{"compound": "TiPdPb intermetallic", "space_group": "F4̄3m", "method": "r²SCAN", "elastic constant C44 [GPa]": 48.00, "Poisson's ratio (Hill average)": 0.346, "longitudinal speed of sound in a polycrystal [km/s]": 4.217, "transverse speed of sound in a polycrystal [km/s]": 2.048, "elastic Debye temperature [K]": 250.3}
{"compound": "potassium sodium tantalum oxide K₂NaTa₃O₉", "space_group": "P3̄m1", "method": "MACE-MPA-0 (machine-learned potential)", "elastic constant C44 [GPa]": 129.9, "Poisson's ratio (Hill average)": 0.247, "longitudinal speed of sound in a polycrystal [km/s]": 6.937, "transverse speed of sound in a polycrystal [km/s]": 4.023, "elastic Debye temperature [K]": 566.1}
{"compound": "K3MnCl5", "space_group": "I4/mcm", "method": "PET-OMat-S (machine-learned potential)", "elastic constant C44 [GPa]": 8.07, "Poisson's ratio (Hill average)": 0.295, "longitudinal speed of sound in a polycrystal [km/s]": 3.180, "transverse speed of sound in a polycrystal [km/s]": 1.716, "elastic Debye temperature [K]": 183.6}
{"compound": "Al₅N₂P₂Sb", "space_group": "I4̄m2", "method": "PET-OMat-S (machine-learned potential)", "elastic constant C44 [GPa]": 65.15, "Poisson's ratio (Hill average)": 0.291, "longitudinal speed of sound in a polycrystal [km/s]": 6.907, "transverse speed of sound in a polycrystal [km/s]": 3.751, "elastic Debye temperature [K]": 481.9}
{"compound": "silver phosphide Ag₃P", "space_group": "Pm3̄m", "method": "HSE06", "elastic constant C44 [GPa]": 0.97, "Poisson's ratio (Hill average)": 0.381}
{"compound": "GeSn₆C", "space_group": "R3m", "method": "MACE-MPA-0 (machine-learned potential)", "elastic constant C44 [GPa]": 10.31, "Poisson's ratio (Hill average)": 0.392, "Vickers hardness (empirical estimate) [GPa]": 1.670, "longitudinal speed of sound in a polycrystal [km/s]": 3.330, "transverse speed of sound in a polycrystal [km/s]": 1.405, "elastic Debye temperature [K]": 153.0}
{"compound": "Li2CdSnS4", "space_group": "I-42m", "method": "SevenNet-0 (machine-learned potential)", "elastic constant C44 [GPa]": 19.21, "Poisson's ratio (Hill average)": 0.305, "longitudinal speed of sound in a polycrystal [km/s]": 4.025, "transverse speed of sound in a polycrystal [km/s]": 2.132, "elastic Debye temperature [K]": 248.5}
{"compound": "BaSrPb intermetallic", "space_group": "P4/nmm", "system": "keeping the BaCaPb lattice", "method": "PBEsol", "elastic constant C44 [GPa]": 9.91, "Poisson's ratio (Hill average)": 0.311, "longitudinal speed of sound in a polycrystal [km/s]": 2.815, "transverse speed of sound in a polycrystal [km/s]": 1.474, "elastic Debye temperature [K]": 145.7}
{"compound": "BaCuPSe4", "space_group": "I-4", "method": "SevenNet-l3i5 (machine-learned potential)", "elastic constant C44 [GPa]": 6.35, "Poisson's ratio (Hill average)": 0.396, "longitudinal speed of sound in a polycrystal [km/s]": 2.827, "transverse speed of sound in a polycrystal [km/s]": 1.173, "elastic Debye temperature [K]": 126.2}
{"compound": "tantalum indium telluride Ta₃In₂Te₆", "space_group": "R32", "method": "PET-MAD-S 1.6 (machine-learned potential)", "elastic constant C44 [GPa]": 11.59, "Poisson's ratio (Hill average)": 0.296, "longitudinal speed of sound in a polycrystal [km/s]": 2.765, "transverse speed of sound in a polycrystal [km/s]": 1.490, "elastic Debye temperature [K]": 161.0}
{"compound": "KHgNO₃Cl₂", "space_group": "P6₃/mmc", "method": "SevenNet-l3i5 (machine-learned potential)", "elastic constant C44 [GPa]": 4.02, "Poisson's ratio (Hill average)": 0.384, "longitudinal speed of sound in a polycrystal [km/s]": 2.286, "transverse speed of sound in a polycrystal [km/s]": 0.991, "elastic Debye temperature [K]": 120.2}
{"compound": "thallium lutetium telluride TlLuTe₂", "space_group": "P6₃/mmc", "method": "MACE-MPA-0 (machine-learned potential)", "elastic constant C44 [GPa]": 16.75, "Poisson's ratio (Hill average)": 0.262, "longitudinal speed of sound in a polycrystal [km/s]": 2.560, "transverse speed of sound in a polycrystal [km/s]": 1.453, "elastic Debye temperature [K]": 147.5}
{"compound": "Ni2PdSn2", "space_group": "P3m1", "method": "PET-OMat-S (machine-learned potential)", "elastic constant C44 [GPa]": 41.61, "Poisson's ratio (Hill average)": 0.338, "longitudinal speed of sound in a polycrystal [km/s]": 4.568, "transverse speed of sound in a polycrystal [km/s]": 2.262, "elastic Debye temperature [K]": 295.3}
{"compound": "RbNaIrF6", "space_group": "P312", "method": "PBEsol", "elastic constant C44 [GPa]": 11.68, "largest spin moment on one atom [μB]": 0.561, "Poisson's ratio (Hill average)": 0.326, "longitudinal speed of sound in a polycrystal [km/s]": 2.856, "transverse speed of sound in a polycrystal [km/s]": 1.451, "elastic Debye temperature [K]": 183.1}
{"compound": "Fe₃Pt₂Pd₃ intermetallic", "space_group": "P4̄m2", "method": "EAM (force field)", "elastic constant C44 [GPa]": 91.64, "Poisson's ratio (Hill average)": 0.374, "longitudinal speed of sound in a polycrystal [km/s]": 4.648, "transverse speed of sound in a polycrystal [km/s]": 2.085, "elastic Debye temperature [K]": 294.7}
{"compound": "Y₈Au intermetallic", "space_group": "P6̄2m", "method": "SevenNet-l3i5 (machine-learned potential)", "elastic constant C44 [GPa]": 12.81, "Poisson's ratio (Hill average)": 0.368, "longitudinal speed of sound in a polycrystal [km/s]": 3.353, "transverse speed of sound in a polycrystal [km/s]": 1.530, "elastic Debye temperature [K]": 163.6}
{"compound": "Pb₄MnSe₄Te", "space_group": "I4̄", "method": "PET-OMat-S (machine-learned potential)", "elastic constant C44 [GPa]": 11.90, "Poisson's ratio (Hill average)": 0.321, "longitudinal speed of sound in a polycrystal [km/s]": 2.647, "transverse speed of sound in a polycrystal [km/s]": 1.359, "elastic Debye temperature [K]": 143.9}
{"compound": "IrIn₂ intermetallic", "space_group": "Fm3̄m", "method": "r²SCAN", "elastic constant C44 [GPa]": 36.42, "Poisson's ratio (Hill average)": 0.367, "longitudinal speed of sound in a polycrystal [km/s]": 3.930, "transverse speed of sound in a polycrystal [km/s]": 1.804, "elastic Debye temperature [K]": 217.9}
{"compound": "NbMo₅Ir₂ intermetallic", "space_group": "P4̄m2", "method": "SevenNet-l3i5 (machine-learned potential)", "elastic constant C44 [GPa]": 45.55, "Poisson's ratio (Hill average)": 0.384, "longitudinal speed of sound in a polycrystal [km/s]": 5.260, "transverse speed of sound in a polycrystal [km/s]": 2.285, "elastic Debye temperature [K]": 305.1}
{"compound": "neodymium gallium antimonide NdGa₂Sb", "space_group": "P4/mmm", "method": "SevenNet-l3i5 (machine-learned potential)", "elastic constant C44 [GPa]": 20.48, "Poisson's ratio (Hill average)": 0.360, "longitudinal speed of sound in a polycrystal [km/s]": 3.285, "transverse speed of sound in a polycrystal [km/s]": 1.536, "elastic Debye temperature [K]": 178.9}
{"compound": "magnesium gallium oxide Mg₃Ga₂O₆", "space_group": "R3m", "method": "MACE-MPA-0 (machine-learned potential)", "elastic constant C44 [GPa]": 49.87, "Poisson's ratio (Hill average)": 0.356, "longitudinal speed of sound in a polycrystal [km/s]": 7.104, "transverse speed of sound in a polycrystal [km/s]": 3.358, "elastic Debye temperature [K]": 498.2}
{"compound": "Fe₉Co₂Pt intermetallic", "space_group": "P4/mmm", "method": "EAM (force field)", "elastic constant C44 [GPa]": 127.2, "Poisson's ratio (Hill average)": 0.319, "longitudinal speed of sound in a polycrystal [km/s]": 5.598, "transverse speed of sound in a polycrystal [km/s]": 2.889, "elastic Debye temperature [K]": 426.5}
{"compound": "Ta₂PtAl₃ intermetallic", "space_group": "R3̄m", "method": "EAM (force field)", "remark": "doubtful: it relaxed to a cell whose proportions differ from the given one's by over 8%", "elastic constant C44 [GPa]": 33.58, "Poisson's ratio (Hill average)": 0.387, "longitudinal speed of sound in a polycrystal [km/s]": 4.100, "transverse speed of sound in a polycrystal [km/s]": 1.761, "elastic Debye temperature [K]": 231.0}
{"compound": "niobium molybdenum chromium nitride NbMo₂CrN₄", "space_group": "P3m1", "method": "MACE-MPA-0 (machine-learned potential)", "elastic constant C44 [GPa]": 160.3, "Poisson's ratio (Hill average)": 0.307, "longitudinal speed of sound in a polycrystal [km/s]": 8.465, "transverse speed of sound in a polycrystal [km/s]": 4.470, "elastic Debye temperature [K]": 693.0}
{"compound": "Mg₄ZrTaFe₂Rh₈", "space_group": "I4/mmm", "method": "PET-OMat-S (machine-learned potential)", "elastic constant C44 [GPa]": 83.89, "Poisson's ratio (Hill average)": 0.306, "longitudinal speed of sound in a polycrystal [km/s]": 5.337, "transverse speed of sound in a polycrystal [km/s]": 2.820, "elastic Debye temperature [K]": 380.1}
{"compound": "Bi3SbSTe5", "space_group": "R3m", "method": "PET-OMat-S+D3(BJ) (machine-learned potential)", "elastic constant C44 [GPa]": 21.65, "Poisson's ratio (Hill average)": 0.294}
{"compound": "dysprosium indium selenide DyInSe₂", "space_group": "R3̄m", "method": "SevenNet-0 (machine-learned potential)", "elastic constant C44 [GPa]": 19.26, "Poisson's ratio (Hill average)": 0.289, "longitudinal speed of sound in a polycrystal [km/s]": 3.210, "transverse speed of sound in a polycrystal [km/s]": 1.749, "elastic Debye temperature [K]": 189.3}
{"compound": "GeBi2Se2Te2", "space_group": "R-3m", "method": "PET-OMAD-S (machine-learned potential)", "remark": "doubtful: it relaxed to a cell whose proportions differ from the given one's by over 8%", "elastic constant C44 [GPa]": 16.50, "Poisson's ratio (Hill average)": 0.393, "longitudinal speed of sound in a polycrystal [km/s]": 2.731, "transverse speed of sound in a polycrystal [km/s]": 1.146, "elastic Debye temperature [K]": 128.1}
{"compound": "TaMoNiAl intermetallic", "space_group": "F4̄3m", "method": "SOGGA", "elastic constant C44 [GPa]": 79.42, "Poisson's ratio (Hill average)": 0.335, "longitudinal speed of sound in a polycrystal [km/s]": 5.390, "transverse speed of sound in a polycrystal [km/s]": 2.688, "elastic Debye temperature [K]": 369.3}
{"compound": "barium cobalt copper nitride Ba₂CoCuN", "space_group": "P4/mmm", "method": "MACE-MPA-0 (machine-learned potential)", "elastic constant C44 [GPa]": 9.62, "Poisson's ratio (Hill average)": 0.319, "longitudinal speed of sound in a polycrystal [km/s]": 3.517, "transverse speed of sound in a polycrystal [km/s]": 1.815, "elastic Debye temperature [K]": 210.0}
{"compound": "Mg₂SnS₂Te", "space_group": "P3m1", "method": "PET-MAD-S 1.6 (machine-learned potential)", "elastic constant C44 [GPa]": 27.29, "Poisson's ratio (Hill average)": 0.289, "longitudinal speed of sound in a polycrystal [km/s]": 4.524, "transverse speed of sound in a polycrystal [km/s]": 2.464, "elastic Debye temperature [K]": 289.1}
{"compound": "WPt₅ intermetallic", "space_group": "P4/mmm", "method": "r²SCAN", "elastic constant C44 [GPa]": 79.22, "Poisson's ratio (Hill average)": 0.363, "longitudinal speed of sound in a polycrystal [km/s]": 4.307, "transverse speed of sound in a polycrystal [km/s]": 1.996, "elastic Debye temperature [K]": 269.2}